Computed values

formula & space group & system & theory & remark & result \\
\hline
Si(OH)$_{3}$–NH$_{2}$ in an aqueous environment & - & prior to attack on the bond marked by the dash & ωB97M-V/SMD//B3LYP-D4 & - & Si-N Wiberg bond order (bond to the leaving group) 0.83; net atomic charge of the silicon centre from intrinsic atomic orbitals 1.91 e; partial charge on the leaving nitrogen from intrinsic atomic orbital analysis -1.07 e; highest occupied molecular orbital (HOMO) energy -10.012 eV; LUMO eigenvalue (state may have diffuse character) 0.642 eV \\
the reaction CH2CO* → CH2C* + O* on Ru(10-15) & - & - & optB88-vdW//rev-vdW-DF2 & the same calculation in rev-vdW-DF2 missed its lab check & activation barrier relative to the adsorbed reactant 0.43 eV; apparent activation energy relative to the gas-phase reactant -1.85 eV \\
clean TiN(100) surface & - & reaction RuCp2 → C10H9Ru* + H* (by C-H scission, with the H going to the surface's N; RuCp2 = bis(cyclopentadienyl)ruthenium) at a full inhibitor layer of bis(dimethylamino)dimethylsilane (bound by SiMe2(NMe2)2 → SiC4H12N* + C2H6N*; 1.1 per nm²), in-plane cell area 1.78 nm² & r2SCAN+rVV10 & not checked against measurements & E$_{TS}$ relative to the separated reactants 0.90 eV; shift of the transition-state energy by the inhibitor, inhibited less uninhibited surface, each at its best site 0.67 eV; reaction energy with the products still adsorbed, referenced to the separated reactants 0.56 eV \\
amorphous In-Ga-Zn-O (In:Ga:Zn = 5:1:6) & - & O atom (bonded to 2 In and 2 Zn at 1.89 to 2.57 Å), sample 4, generated by quenching, no defect introduced & HSE06 on r2SCAN geometries & such values missed their lab check; a learned potential made the glass & electric quadrupole coupling constant C_Q of the O-17 nucleus -2.45 MHz \\
gas-phase ligand exchange SiH3N(CH3)2 + AlI3 → SiH3I + Al(N(CH3)2)I2 & - & - & collision-limit rate theory on r2SCAN-D4//ωB97X-D3(BJ) & not checked against measurements; no saddle was found, and the real rate may be far lower; the pair may be trapped as a complex & log10 of an upper limit on the rate constant (cm³ molecule⁻¹ s⁻¹) at 100 °C in the high-pressure limit -11.7; log10 of an upper limit on the rate constant (cm³ molecule⁻¹ s⁻¹) at 200 °C in the high-pressure limit -11.3; log10 of an upper limit on the rate constant (cm³ molecule⁻¹ s⁻¹) at 300 °C in the high-pressure limit -11.1; log10 of an upper limit on the rate constant (cm³ molecule⁻¹ s⁻¹) at 400 °C in the high-pressure limit -10.9 \\
the reaction IrCl3* + Si* → IrCl2* + SiCl* on Ir(111) & - & - & harmonic transition-state theory on r2SCAN+rVV10//rev-vdW-DF2 & the same calculation in rev-vdW-DF2 missed its lab check on barriers; a bond is so stretched that an adsorbate may be little more than its pieces; the barrier may be too low, as DFT didn't follow the whole path & log10 k$_{b}$ (s⁻¹ per site, unit coverages) at 300 °C 3.5 \\
aqueous equilibrium [SbCl3(H2O)] + Cl⁻ ⇌ [SbCl4(H2O)]⁻ & - & - & ωB97M-V/SMD//B3LYP-D4 with 12 explicit outer waters plus a DLPNO-CCSD(T) correction found without them & the same calculation in ωB97M-V/SMD missed its lab check; the method's mean absolute error on like measurements is 2.3 log units & log10 of the complex formation constant at 25 °C 0.5 \\
Cu(111) with adsorbed CH$_{3}$ & - & - & optB88-vdW//rev-vdW-DF2 & the same calculation in rev-vdW-DF2 missed its lab check & adsorption energy (negative values indicate binding) -1.55 eV; formation energy with CH$_{4}$(g) and H$_{2}$(g) as reference states 0.86 eV \\
Fe–Tc pair (neutral atoms, isolated) & - & unrestricted formalism, lowest electronic state obtained & scalar-relativistic r2SCAN & - & mean-square total spin ⟨S²⟩ at a distance of 0.6 Å 4.06; mean-square total spin ⟨S²⟩ at a distance of 0.7 Å 3.79; mean-square total spin ⟨S²⟩ at a distance of 0.8 Å 3.82; mean-square total spin ⟨S²⟩ at a distance of 0.9 Å 3.78; mean-square total spin ⟨S²⟩ at a distance of 1 Å 3.77; mean-square total spin ⟨S²⟩ at a distance of 1.1 Å 3.82 \\
β-silicon nitride & - & Ga$_{\mathrm{Si}}$, charge 0, spin 1/2, about Cs symmetry, nucleus: Si with 4 N at 1.72 to 1.74 Å, 4.22 Å from the atom with the most spin, mean of 2 alike & DD-PBE0 on HSE06 geometries & the isotropic part lacks core polarization & isotropic part of the ²⁹Si hyperfine tensor 1.33 MHz; anisotropic part b of the silicon-29 hyperfine interaction (where A∥ = a + 2b) -0.18 MHz \\
H_i near the a-Al$_{2}$O$_{3}$/a-InGaZn$_{4}$O$_{7}$ interface & - & 1.1 Å into the amorphous Al$_{2}$O$_{3}$ from interface 1, bonded to 1 O in charge +1 and to 1 Ga + 1 Zn in charge -1, E$_{F}$ at the VBM of amorphous InGaZn$_{4}$O$_{7}$, vs. H$_{2}$ molecules & HISS & one site in one model; its depth differs with its charge; not checked against measurements & E$_{f}$ (q = -1) 4.70 eV \\
a-SiO$_{2}$ with an OH site density of 4.1 sites/nm² & - & reaction O-[C4H12NSi]* + CoCp2 → O-Co(C5H5)* + [C4H12NSi]C5H5 (CoCp2 = bis(cyclopentadienyl)cobalt) at a full inhibitor layer of bis(dimethylamino)dimethylsilane (bound by SiMe2(NMe2)2 + H* → SiC4H12N* + C2H7N; 2.1 per nm²), surface cell area 1.45 nm², p = 10 Pa & transition-state theory on r2SCAN+rVV10 & not checked against measurements; from a constrained structure, not a true saddle; its electronic state is in doubt; one patch of a glass that a learned potential made; the final products' energy is unknown; the slab has a lower form; with estimated vibrations & log10 of the site-normalized net reaction rate in s⁻¹ at 150 °C, with competing channels neglected -41.8; log10 of the site-normalized net reaction rate in s⁻¹ at 250 °C, with competing channels neglected -34.0; log10 of the site-normalized net reaction rate in s⁻¹ at 350 °C, with competing channels neglected -28.6 \\
unpassivated W(110) surface & - & reaction MoF6 → MoF5* + F* (dissociative adsorption), in-plane supercell area 1.13 nm² & rev-vdW-DF2//r2SCAN+rVV10 & not checked against measurements & ΔE$_{rxn}$ from the separated reactants to the product, at the most favourable site found -4.47 eV \\
gas-phase reaction ZrCp2F2 → ZrCp2F + F & - & - & r2SCAN-D4//PBE0-D3(BJ) & not checked against measurements & bond dissociation enthalpy at 298 K 580.5 kJ/mol \\
Ni$_{2}$Al$_{3}$ & No. 164 & substitutional O (O_Ni) in the off-centre configuration & LAK + defect scattering theory & not checked against measurements; another form has nearly the same energy & average residual resistivity per at.% over crystal directions, dilute limit 23.9 μΩ cm per at.% \\
an adatom of Au on free-standing monolayer 1T-PtSe2 & - & - & DFT-HSE06 & a hybrid suits the metal reservoir poorly; not checked against measurements & neutral defect formation energy referenced to fcc Au 2.00 eV \\
a free-standing (110) film of 8 cation layers cut from monoclinic (P21/c) ZrO2 & - & with 1 H2O taken up on each face per 39 Å² cell & r2SCAN+rVV10 & not checked against measurements; sensitive to the arrangement of H; the k-mesh can miss a band edge & VBM depth below the mean vacuum level of the two faces 6.81 eV; mean electron affinity of the two faces 2.58 eV; calculated band-gap energy (counting any surface states) 4.23 eV \\
reaction MoH2Cp2* → MoH2(Cp)* + (Cp)* on Mo(110) precovered with 11.4 H per nm² & - & slab cell with a surface area of 1.75 nm² & harmonic transition-state theory on r2SCAN+rVV10//rev-vdW-DF2 & the same calculation in rev-vdW-DF2 missed its lab check on clean surfaces' barriers; an adsorbed state may be short-lived; may be too fast, as any rise to the separated fragments isn't counted & log10 of the forward rate coefficient in s⁻¹ at 200 °C 12.0; log10 of the forward rate coefficient in s⁻¹ at 300 °C 12.1; log10 of the forward rate coefficient in s⁻¹ at 400 °C 12.1 \\
complex of RhH(PF₃)₂ with AlH₂Cl formed when RhCl(PF₃)₂ and AlH₃ exchange ligands in the gas phase & - & S = 0 & PW6B95-D3(BJ)//ωB97X-D3(BJ) & not checked against measurements & H − H(separated reactants) at 298 K -280.3 kJ/mol \\
polar orthorhombic (Pca2_1) HfO$_{2}$, Y on 3.12% of cation sites, Gd on 3.12% of cation sites, compensating O vacancies on 1.56% of O sites & - & stress-free, Hf$_{30}$YGdO$_{63}$ SQS supercell, one configuration & DFT-HSE06 & - & mean static dielectric constant at fixed strain 21.0; static relative permittivity ε$_{r}$ along the long axis a at constant strain 18.5; clamped static relative permittivity along b 22.2; ε$_{cc}$(0) at fixed strain, c being the polar axis 22.4 \\
gas-phase addition pathway from VOCl$_{3}$ + NH$_{3}$ to V(NH$_{2}$)(OH)Cl$_{3}$ & - & - & r2SCAN-D4//ωB97X-D3(BJ) & not checked against measurements & Δ‡H at 298 K (singlet PES, referenced to separated reactants) 147.5 kJ/mol \\
S on the Co site at the coincidence interface between B20 CoSi(001) and O-terminated α-quartz SiO$_{2}$(0001) & - & areal solute density 1/1.54 nm⁻², commensurate 8:7 surface cells, θ = 0°, ε(SiO$_{2}$) = 2.9%, 1.8% & RPBE & the same calculation in r2SCAN missed its lab check; an idealized interface, with no sites tried inside the SiO2; the partner has distorted; the host has moments that may be an artifact; the interface was relaxed in a higher electronic state; a lower, rearranged form isn't counted; the conductor would break within itself first; the fracture surfaces are metastable; the bare oxygen-rich face may have a lower form & free-surface minus interface segregation energy per solute atom (Rice-Wang, negative = embrittling), with the solute on the CoSi fracture surface -1.48 eV \\
gaseous StBu & - & name: tert-butanethiyl radical & PBE0-D3(BJ)//ωB97X-D3(BJ) & not checked against measurements & VIE 8.69 eV; ionization energy (adiabatic, cation rearranged) 6.30 eV; vertical first electron affinity 1.84 eV; VDE of the anion 1.96 eV \\
a-Al$_{2}$O$_{3}$ with an OH site density of 7.2 sites/nm² & - & reaction C6H6N* + H* → aniline at a full inhibitor layer of aniline (bound by aniline + OH* → C6H6N* + H2O; 4.5 per nm²), in-plane cell area 1.11 nm² & ωB97M-V//r2SCAN+rVV10 & r2SCAN+rVV10 missed its lab check on layers' densities and losses; one patch of a glass that a learned potential made; the slab has a lower form & E$_{a}$ 0.24 eV; reaction energy to the adsorbed products -0.64 eV; ΔE$_{r}$ (gaseous product desorbed) 1.23 eV; byproduct desorption energy, E$_{des}$ 1.86 eV \\